Simulation summary

RPBE on r2SCAN geometries predicts that vacancy-mediated migration of Rh in iridium monosilicide (space group Pnma, orthorhombic) (on Ir's site, paired with a vacancy of Ir, axes b < a < c) (remark: not checked against measurements; an upper bound; activation energies built on it missed their lab check) has a migration energy along [010] of 2.56 eV, an E_m (3D), upper bound of 2.73 eV and a highest saddle-point energy for solute jumps, relative to the most stable solute–vacancy pair of 2.34 eV.
PBEsol ΔSCF on r2SCAN+rVV10 geometries predicts that a C atom (bonded to 3 H and N; C-N 1.47 Å; one of 3 alike) of intact adsorbed W(NtBu)2(NMe2)2 on pristine (001) facet of C54-type TiSi2 (coverage 0.64 per nm²) (remark: not checked against measurements; the thin slab distorts; the surface is metastable, as it has a lower form; partly dissociated, with a bond stretched by over 18%; a bond of the surface opens) has a core-level C 1s binding-energy shift (relative to C bonded to 3 H and N in gaseous W(NtBu)2(NMe2)2, after adding the adsorbate-free surface's work function) of -1.84 eV.
r2SCAN+rVV10 gives originally adsorbate-free amorphous Al2O3 following oxygen-to-fluorine exchange (5.4 O removed per nm², 2 F added per O removed) (1.11 nm² cell) (remark: a rebuilt layer, which a real surface needn't reach; from a provisional projection; one patch of a glass that a learned potential made; the slab may be too thin) a ⟨ICOHP⟩ of intact Al–O back bonds, before modification, surface Al sites taking up 1 added F of -5.49 eV and a final-state average ICOHP of the unbroken back bonds to O of surface Al atoms having 1 added F neighbors of -5.76 eV.
r2SCAN meta-GGA gives an O atom (bonded to 2 In and 2 Zn; 3.54 Å from the defect) (the lower in shift of 2 such) at an O vacancy holding two H (charge +2; as one H on metal and a hydroxyl; the missing O was bonded to 4 In; nearest metals In at 2.1 Å, In at 2.3 Å, In at 2.3 Å, In at 2.7 Å and Zn at 3.7 Å) in amorphous In-Zn oxide (In:Zn = 2:1) (remark: not checked against measurements; a learned potential made the glass; without the cell's charged background, about 0.2 eV higher per unit of positive charge; with the core hole its sign may differ) an initial-state ΔBE(O 1s) vs. the O mean in the defect-free film of 0.28 eV and a ΔE_B(O 1s, initial state) with respect to the same site in the defect-free cell of 0.04 eV.
r2SCAN ΔSCF gives an O atom (neighbours Zn at 1.95 Å (which has 4 O), Zn at 1.96 Å (4 O), In at 2.09 Å (5 O), Zn at 2.14 Å (4 O)) in a-InZnO (In:Zn = 1:2) (defect-free, quenched sample 7) (remark: not checked against measurements; a learned potential made the glass) an O 1s chemical shift in binding energy, referenced to the average of all O sites in the defect-free film of 0.28 eV.
r2SCAN on r2SCAN+rVV10 geometries gives a Zr atom (bonded to 4 N, and to 2 O of the surface) of intact adsorbed Zr(NMe2)4 on hydroxyl-covered monoclinic ZrO2(-111) with a bridging OH density of 4.5 × 10¹⁴ cm⁻² (coverage 0.75 per nm²) (remark: a bond of the surface opens) a ground-state partial charge on Zr from Bader analysis of 2.46 e, a Q_Bader of Zr (final state, incl. core-hole charge) of 2.38 e and a screening electrons gained by the adsorbate with the core hole (Bader count, which overstates charge transfer) of 0.30.
r2SCAN on r2SCAN+rVV10 geometries predicts that an N atom (bonded to 2 C and Al, and to Mo of the surface; one of 3 alike) of intact adsorbed Al(NMe2)3 on bare Mo(110) slab (coverage 0.89 per nm²) has a ground-state partial charge on N from Bader analysis of -1.45 e, a Q_Bader of N (final state, incl. core-hole charge) of -1.30 e, a screening electrons gained by the adsorbate with the core hole (Bader count, which overstates charge transfer) of 0.66 and a range (max − min) of N 1s shifts over like atoms in the initial-state approximation of 0.13 eV.
BEEF-vdW on rev-vdW-DF2 geometries gives an ordered monolayer of the amine C10H6F17N (R-NH2 → RNH2*, R = 1H,1H,2H,2H-perfluorodecyl) on bare θ-TaN(0001), ending in Ta (3.84 molecules per nm², 2 per cell) (remark: not checked against measurements; the uncoated surface has a lower, rebuilt form) a per-molecule reaction energy ΔE_r (from the uncoated surface and gaseous reactant, ΔE_r < 0 favorable) of -1.81 eV.
r2SCAN with semicore states predicts that an O atom (bonded to 1 In and 2 Ga at 1.87 to 2.15 Å) in amorphous phase of In-Ga-Zn-O with 1:4:1 cation stoichiometry (defect-free, quenched sample 5) (remark: such values missed their lab check; a learned potential made the glass) has a C_Q(¹⁷O) of 3.25 MHz.
DD-PBE0 on HSE06 geometries predicts that Rh replacing Si in beta-silicon nitride (charge -2, spin 3/2, about Cs symmetry, nucleus: Si with 4 N at 1.64 to 1.76 Å, 3.08 Å from the atom with the most spin, mean of 2 alike) has a net spin within the atom's Voronoi cell of 0.014 electrons.
r2SCAN+rVV10 predicts that the ligand transfer F* + AlCl(CH3)2 → Cl* + AlF(CH3)2, which hands Cl to a top In atom (originally bonded to 6 F; already with 1 Cl in place of as many F) on (01-12)-oriented InF3 surface (1.17 nm² cell) (remark: other bonds change too) has a zero-point correction to the activation barrier from the adsorbed state of 0.00 eV, a ΔZPE of the transition state relative to the separated reactants of 0.01 eV and a zero-point vibrational energy correction to the overall reaction energy, separated reactants to separated products of 0.00 eV.
transition-state theory on r2SCAN+rVV10 with PBEsol's prefactor predicts that a single Co adatom on Ru(0001) with Cr in a quarter of its top layer (remark: not checked against measurements; the added element's arrangement is assumed) has a jump rate per path along the easiest diffusion direction at 25 °C of 34000 s⁻¹, a jump rate per path along the easiest diffusion direction at 100 °C of 1.3e+06 s⁻¹, a jump rate per path along the easiest diffusion direction at 250 °C of 8.6e+07 s⁻¹ and a jump rate per path along the easiest diffusion direction at 400 °C of 8.7e+08 s⁻¹.